Task: estimate the r2SCAN+rVV10 result for the reaction [C4H6O]H* + RuO4 → [C4H6O]ORuO2(OH)* at a full inhibitor layer of butanal (bound by butanal → C4H7O* + ½ H2; 3.8 per nm²) on Ru(0001) (clean surface) (1.57 nm² cell) (remark: its electronic state is in doubt).
Answer: transition-state Bader charge of the reacting C atom 0.80 e and transition-state Bader charge of the reacting H atom 0.10 e

Q: What does PBEsol (partly with r2SCAN force constants) + T-matrix and Boltzmann transport give for sulfur incorporated on the oxygen sublattice (SO) in bixbyite indium sesquioxide (neutral) (remark: the same calculation in r2SCAN missed its lab check)?
A: The lattice thermal conductivity at 300 K for a defect concentration of 1 × 10¹⁷ cm⁻³ is 12.8 W/m·K, the lattice thermal conductivity κ<sub>L</sub> (300 K, 1e18 defects/cm³) is 12.8 W/m·K, the phonon thermal conductivity at 300 K and a defect density of 1 × 10¹⁹ cm⁻³ is 12.6 W/m·K, the κ<sub>L</sub> at 300 K with 1 × 10²⁰ defects/cm³ is 11.5 W/m·K and the lattice thermal conductivity (LTC) with 1 × 10^21 defects/cm^3 at T = 300 K is 7.92 W/m·K.

Q: What does r2SCAN+rVV10 give for the etch step (*NH)(*O)2SiF + HF(g) + H2O(g) → (*O)2SiF2···*NH2 + H2O(g) (HF adding across the Si-N back bond, with H2O as the proton's relay; NH in place of one of the site's O neighbours) on α-cristobalite SiO2(101) with 4.9 single silanols per nm² (1.63 nm² cell)?
A: The zero-point correction to the activation barrier from the adsorbed state is 0.01 eV, the ΔZPE‡ (separated reactants → TS) is 0.20 eV, the zero-point-energy correction to the reactant co-adsorption energy before reaction is 0.19 eV and the ΔE<sub>ZPE</sub> for the reaction, from isolated reactants to isolated products is 0.16 eV.

Q: What does a collision-limit estimate on CCSD(T)//PBE0-D3(BJ) give for the gas-phase reaction Cu(hfac)(PF3) → Cu(hfac) + PF3 (hfac: hexafluoroacetylacetonato) (remark: not checked against measurements)?
A: The common logarithm of an upper bound on the high-pressure-limit rate constant in s⁻¹ at 200 °C is 2.7, the common logarithm of an upper bound on the high-pressure-limit rate constant in s⁻¹ at 300 °C is 5.4 and the common logarithm of an upper bound on the high-pressure-limit rate constant in s⁻¹ at 400 °C is 7.3.

Q: What does ωB97X-D3(BJ) give for an intermediate in the gas-phase ligand-exchange reaction TaBr<sub>5</sub> + BH<sub>3</sub> → TaHBr<sub>4</sub> + BH<sub>2</sub>Br (singlet, with both the old and the new bonds)?
A: The B–Br distance (bond formed in the reaction) is 2.10 angstrom and the Mayer bond index of the B-Br bond that the reaction creates is 0.75.

Q: What does LAK on r2SCAN geometries give for a Ga atom (bonded to 4 O at 1.77 to 2.00 Å) in Ga<sub>2</sub>O<sub>3</sub> in the amorphous state (defect-free, quenched sample 1) (remark: such values missed their lab check; a learned potential made the glass; the sign means little, as η is near 1)?
A: The ⁷¹Ga QCC (C_Q) is 30.1 MHz.

Task: estimate the PBE0-D3(BJ)//ωB97X-D3(BJ) result for gaseous InMe2(dmae) (name: (2-dimethylaminoethoxo)dimethylindium) (remark: not checked against measurements; the ion is at best metastable; a dipole-bound anion wouldn't show in this basis).
Answer: adiabatic EA (anion rearranges during geometry optimization) -0.08 eV

Q: What does RPBE ΔSCF on r2SCAN+rVV10 geometries give for an N atom (in C4H12NSi; bonded to 2 C and Si, and to Mo of the surface) of reacted SiMe3(NMe2) (split into C4H12NSi (on Mo) and CH3 (on Mo)) on bare Mo(110) slab (coverage 0.89 per nm²) (remark: not checked against measurements; other products may be lower)?
A: The N 1s BE shift from N attached to 2 C and one Si in TMSDMA vapor, after addition of the adsorbate-free substrate's work function is -0.10 eV.

Task: estimate the HSE06 + Boltzmann transport with a constant mean free path result for orthorhombic NiLaSi<sub>2</sub> in Cmcm (r2SCAN structure, axes c < a < b) (remark: the same calculation in r2SCAN missed its lab check; so anisotropic that a polycrystal's value can lie far from the mean).
Answer: apparent carrier concentration from the magnitude of the mean Hall coefficient at 295 K 3.31 ×10²² cm⁻³ and Hall mobility at 295 K normalized to a 1 nm mean free path 1.23 cm2/V·s

Q: What does r²SCAN give for an In atom (neighbours O at 2.03, 2.13, 2.13 and 2.22 Å; nearest metal Ga at 2.93 Å; 2.25 Å from the defect) at an O vacancy (charge +1; the missing O was bonded to 2 In and 1 Ga; nearest metals Ga at 1.9 Å, In at 2.2 Å, In at 2.3 Å, Zn at 2.9 Å and In at 3.7 Å) in a-InGaZnO (In:Ga:Zn = 1:2:1) (remark: not checked against measurements; a learned potential made the glass; this method's Ga and In couplings were 30 to 70% too small in two measured radicals; the isotropic part lacks core polarization; this form is never the stable one in HSE06)?
A: The ¹¹⁵In isotropic hyperfine coupling constant is 508 MHz, the smallest-magnitude eigenvalue of the In-115 hyperfine matrix is 486 MHz, the ¹¹⁵In hyperfine interaction along the principal axis of second-strongest coupling is 488 MHz and the largest-magnitude principal value of the ¹¹⁵In hyperfine tensor is 551 MHz.

Q: What does harmonic transition-state theory on optB88-vdW//rev-vdW-DF2 give for SiHCH3* dissociation to SiCH3* + H* on Si-terminated RhSi(011), a MnP-type structure indexed with b < a < c (remark: the same calculation in rev-vdW-DF2 missed its lab check on barriers)?
A: The log10 k<sub>fwd</sub> (s⁻¹) at 200 °C is 9.0, the log10 k<sub>fwd</sub> (s⁻¹) at 300 °C is 9.6, the log10 k<sub>fwd</sub> (s⁻¹) at 400 °C is 10.1 and the log10 of the backward rate constant in site⁻¹ s⁻¹ at 300 °C and unit coverages is 9.4.

Q: What does transition-state theory on rev-vdW-DF2//r2SCAN+rVV10 give for the reaction [C3H7O]* + MoO2Cl2 → Cl* + [C3H7O]MoO2Cl at a full inhibitor layer of isopropanol (bound by iPrOH + OH* → C3H7O* + H2O; 3.6 per nm²) on amorphous Al<sub>2</sub>O<sub>3</sub> surface with an OH density of 7.2 nm⁻² (1.11 nm² cell, gas at 10 Pa) (remark: not checked against measurements; from a constrained structure, not a true saddle; one patch of a glass that a learned potential made; the constraint may raise the top; the slab has a lower form; the true top may be higher; with estimated vibrations)?
A: The lg(r<sub>net</sub> / s⁻¹) per site, competing pathways excluded, T = 250 °C is -4.0, the lg(r<sub>net</sub> / s⁻¹) per site, competing pathways excluded, T = 400 °C is -3.4 and the lg(r<sub>net</sub> / s⁻¹) per site, competing pathways excluded, T = 550 °C is -3.0.

Task: estimate the r²SCAN result for an In atom (bonded to 5 O; to 6 O without the defect; 2.20 Å from the defect) at an O vacancy (charge 0; the missing O was bonded to 2 In and 1 Zn; nearest metals In at 1.7 Å, Zn at 2.0 Å, In at 2.2 Å, In at 3.1 Å and Zn at 3.8 Å) in amorphous indium zinc oxide with an atomic In:Zn ratio of 1:1 (remark: such values missed their lab check, which had only other elements; a learned potential made the glass).
Answer: indium-115 quadrupolar coupling C_Q 257 MHz and η (EFG) 0.07

Q: What does TASK on r2SCAN geometries give for Al-substituted InGaZnO<sub>4</sub> (R3m, 11.1% of the Zn sublattice, 1.4×10²¹ cm⁻³) (crystal with Ga and Zn in separate layers, periodic array of neutral dopants, at the undoped r2SCAN lattice, no spin-orbit coupling) (remark: not checked against measurements)?
A: The rms electron–defect scattering matrix element of the dopant multiplied by supercell volume Ω, for q = 0.73 Å⁻¹ at 1.51 eV from the conduction band edge is 8 eV Å³.

Task: estimate the rev-vdW-DF2 result for the reaction cyclo[CH(SiH)CHCHCHCH]* → cyclo[CH(Si)CHCHCHCH]* + H* on Ni/Si-terminated NiSi(010) (axes b < a < c) (remark: not checked against measurements).
Answer: energy of reaction with all species adsorbed separately 0.36 eV

Task: estimate the GGA-PBEsol result for antisite disorder in Cu3Al in Pmmn (long-range order parameter 0.75, where 1 is ordered and 0 random).
Answer: DOS at E<sub>F</sub> 0.32 states/(eV atom) and excess energy per atom over the defect-free crystal 0.032 eV per atom

Q: What does PBEsol with a finer k-mesh on r2SCAN+rVV10 geometries give for a shorted capacitor of polar (Pca21) Hf0.5Zr0.5O2 (001) on Ti-ended TiN(111) and under W(110) (8 cation planes thick, ordered alloy, rock-salt TiN and bcc W strained to fit the film, abrupt single-domain model, polarization counted from cubic fluorite, polarized away from the top interface) (remark: the same calculation in HSE06 missed its lab check; the film became distorted at an interface)?
A: The E<sub>C</sub> − E<sub>F</sub> at the interface that the polarisation points away from is 1.15 eV, the n-type SBH (polarization into the interface) is 0.39 eV, the hole barrier height for polarization directed away from the interface is 2.85 eV and the hole injection barrier at the electrode to which the polarization points is 3.61 eV.

Q: What does r²SCAN give for Cu migration by the vacancy mechanism in Cu in Fm-3m (path: a nearest-neighbour hop) (remark: the same calculation in PBEsol missed its lab check)?
A: The volume of migration, defined as +∂E<sub>m</sub>/∂p is 1.7 Å³, the minimum ∂E<sub>m</sub>/∂ε<sub>biax</sub> over orientations, (111) plane, tensile strain positive is -25 meV/%, the strain derivative of the migration barrier for biaxial strain in the (111) plane (tensile positive), maximum over orientations is -20 meV/%, the min. dE_m/dε over orientations (uniaxial stress ∥ [100], tensile ε > 0) is -58 meV/% and the max. dE_m/dε over orientations (uniaxial stress ∥ [100], tensile ε > 0) is 25 meV/%.

Q: What does LAK on r2SCAN geometries give for Si3Ge (P-4m2) with Ga on 4.17% of the Si sites (1.5×10²¹ cm⁻³) (ordered alloy, periodic array of neutral dopants, site beside 2 Si and 2 Ge, at the undoped r2SCAN lattice, site symmetry mm2, no spin-orbit coupling) (remark: not checked against measurements; another form is close in energy, and other methods may prefer it)?
A: The v<sub>doped</sub>/v<sub>undoped</sub> (band velocity at the Fermi surface, supercell folding corrected) is 1.01, the spectral weight retained by the unfolded band at E<sub>F</sub> is 78 %, the gallium admixture in the band at the Fermi energy is 9.5 % and the host band weight on the substitution site before doping (at the Fermi surface) is 2.8 %.

Task: estimate the LC-ωPBE-D3(BJ)/SMD//B3LYP-D4 result for Si–O bond cleavage by NH<sub>3</sub> in the low-k organosilicate cluster model Si(OSiH<sub>3</sub>)<sub>2</sub>(CH<sub>3</sub>)-OSiH<sub>3</sub> in aqueous solution (3 further explicit waters, etchant at 1 mol/L, associative path) (remark: this method missed its lab check; the change with temperature is unreliable).
Answer: log10 of the per-bond transition state theory rate in s⁻¹ at 80 °C in 1 M etchant -8.8

Q: What does transition-state theory on r2SCAN-D4//PBE0-D3(BJ) with Lindemann falloff give for the gas-phase reaction Al(C2H5)2(hfac) → AlH(C2H5)(hfac) + C2H4 (hfac: hexafluoroacetylacetonate) (remark: the same calculation in ωB97M-V missed its lab check on main-group rates)?
A: The log10 of the rate constant in s⁻¹ at 300 °C in 100 Pa of N<sub>2</sub> is -5.0.

Task: estimate the transition-state theory on HSE06-D3(BJ)//r2SCAN+rVV10 (no better than guessing on published processes) result for the initial uptake of MoCl5 after the inhibitor acetylacetone (enol) (100 Pa; a layer with a one-molecule gap in each cell wherever it stays) on surface pair a-Si<sub>3</sub>N<sub>4</sub> (NH<sub>2</sub> at 4.3 nm⁻², NH at 4.3 nm⁻²) versus a-SiO<sub>2</sub> (OH at 4.1 nm⁻²) (precursor at 10 Pa) (remark: r2SCAN+rVV10 missed its lab check on sticking probabilities; first steps on ideal surfaces, not a film's selectivity; one patch of a glass that a learned potential made; the slab has a lower form; this approach missed its lab check on selectivity; uptake on Si3N4 may be too high; uptake on SiO2 may be too low).
Answer: orders of magnitude by which the uptake rate on Si<sub>3</sub>N<sub>4</sub> exceeds that on SiO<sub>2</sub> at 250 °C 0.3, orders of magnitude by which the uptake rate on Si<sub>3</sub>N<sub>4</sub> exceeds that on SiO<sub>2</sub> at 400 °C 1.1 and orders of magnitude by which the uptake rate on Si<sub>3</sub>N<sub>4</sub> exceeds that on SiO<sub>2</sub> at 550 °C -5.6

Q: What does PBEsol on r2SCAN+rVV10 geometries give for an MFM capacitor at V = 0 (film: Pca21 Hf<sub>0.5</sub>Zr<sub>0.5</sub>O<sub>2</sub> (111), both electrodes: Ru (0001)) (6 cation planes thick, ordered alloy, hcp Ru strained to fit the film, abrupt single-domain model, polarization counted from cubic fluorite, with 1/2 O removed for each outermost cation at its top interface, polarized away from the top interface) (remark: not checked against measurements)?
A: The shift in the top-electrode electron injection barrier, referenced to the stoichiometric interface is -0.20 eV.

Task: estimate the r2SCAN ΔSCF on HSE06 geometries result for an O atom (bonded to 4 Al at 1.80 to 2.04 Å; 4.4 Å from the defect's centre; 4.1 Å into the amorphous Al2O3 from the interface) at an O vacancy (charge +2; 3.1 Å into the amorphous Al2O3 from the interface) in a stack of a-ZrO<sub>2</sub>-coated a-Al<sub>2</sub>O<sub>3</sub> (remark: atoms' shifts narrowly missed their lab check; one small model of the interface; includes a wider rearrangement of the stack; atoms move off their sites; the defect has rebonded away from its first site; not converged with the cell's size).
Answer: O 1s CLS vs. the same atom with the defect absent 1.08 eV

Task: estimate the HSE result for the tin–vacancy complex (SnSi–VSi) in 4H-carborundum (in the lowest form on its migration path) (remark: a rival form or path lies close; not checked against measurements).
Answer: relaxation volume of the defect with charge 0 -1.1 Å³

Q: What does rev-vdW-DF2//r2SCAN+rVV10 give for Si(nPr)(OMe)3 adsorbed on Si(100)-(2×1), with one OH and one H on each dimer, and every OH on the same side of the row (coverage 0.42 per nm², intact) (remark: not checked against measurements)?
A: The E<sub>ads</sub> (negative for stable adsorption) is -0.80 eV.

Q: What does r²SCAN give for an O atom (bonded to 1 In, 1 Ga and 1 Zn; 3.23 Å from the defect) at interstitial H (charge +1; as a hydroxyl; nearest metals Ga at 2.3 Å, Ga at 2.3 Å, Zn at 2.5 Å, In at 2.9 Å and In at 3.0 Å) in low-density non-crystalline InGaZnO<sub>4</sub> (mass density 5.53 g/cm³) (remark: such values missed their lab check; a learned potential made the glass; includes a lasting rearrangement of the glass)?
A: The ¹⁷O quadrupole coupling C_Q (eQV_zz/h) is 5.22 MHz and the η (EFG) is 0.66.

Q: What does GGA-PBEsol give for Mg-doped wurtzite ZnO with Mg on 66.7% of cation sites ((0001) film at +1% biaxial strain, one quasi-random Mg32Zn16O48 cell, uniform polarization reversal through the layered hexagonal structure)?
A: The spontaneous polarisation along c, taken as half the switched charge is 73.0 μC/cm2.

Task: estimate the r²SCAN result for an O atom (neighbours Ga at 1.81 Å (which has 4 O), In at 2.08 Å (5 O), In at 2.20 Å (6 O); 2.58 Å from the defect) at interstitial H (charge -1; as H on metal; nearest metals In at 1.8 Å, Ga at 2.7 Å, In at 2.8 Å, Ga at 2.9 Å and Ga at 3.1 Å) in amorphous In-Ga oxide (In:Ga = 1:1) (remark: such values missed their lab check; a learned potential made the glass; usually not the lowest form at this charge).
Answer: ¹⁷O quadrupole coupling C_Q (eQV_zz/h) 4.73 MHz and η (EFG) 0.13

Task: estimate the r2SCAN on r2SCAN+rVV10 geometries result for a Y atom (bonded to 15 C) of gaseous tris(ethylcyclopentadienyl)yttrium (Y(EtCp)3) (isolated molecule).
Answer: Bader atomic charge q(Y) in the electronic ground state 1.93 e and Bader atomic charge q(Y) in the core-hole final state, hole charge counted 1.98 e

Task: estimate the r2SCAN + a Boltzmann size-effect model result for L12 Ag<sub>3</sub>Mg in Pm-3m ((111) top surface, current in that plane and perpendicular to [10-1], single crystal with fully diffuse surfaces) (remark: not checked against measurements; its bulk resistivity comes from a calculation that missed its lab check).
Answer: resistivity at 295 K for a film thickness of 5 nm 10.5 μΩ-cm, resistivity at 295 K for a film thickness of 10 nm 6.94 μΩ-cm and resistivity at 295 K for a film thickness of 20 nm 5.01 μΩ-cm

Task: estimate the r2SCAN+rVV10 with HSE06 band edges result for silicon incorporated on the arsenic sublattice (SiAs) in indium(III) arsenide (with the pure elements as reservoirs) (remark: not checked against measurements).
Answer: ΔH<sub>f</sub> (E<sub>F</sub> = E<sub>VBM</sub> + E<sub>g</sub>/2) 1.81 eV and energetically most favorable charge state, Fermi level halfway between VBM and CBM -1 e